According to r2SCAN with HSE06's shift, melt-quenched amorphous zirconium yttrium oxynitride (Y/(Zr+Y) = 0.46, N/(N+O) = 0.05) (remark: a learned potential made the glass) has a calculated E_g (Tauc) of 4.486 eV and an index of refraction at 633 nm of 2.112.

According to r2SCAN with HSE06's shift, melt-quenched amorphous Ta₀.₇₄Nb₀.₀₆Te₀.₂O₂.₄ (remark: a learned potential made the glass) has a calculated E_g (Tauc) of 4.179 eV and an index of refraction at 633 nm of 2.124.

According to r2SCAN with HSE06's shift, melt-quenched amorphous silicon calcium oxynitride (Ca/(Si+Ca) = 0.38, N/(N+O) = 0.22) (remark: a learned potential made the glass) has a calculated E_g (Tauc) of 5.482 eV and an index of refraction at 633 nm of 1.692.

According to r2SCAN with HSE06's shift, amorphous Ge19As17S33Se31 (remark: a learned potential made the glass; this method failed a lab check: Tauc gap, between like materials) has a calculated E_g (Tauc) of 2.091 eV.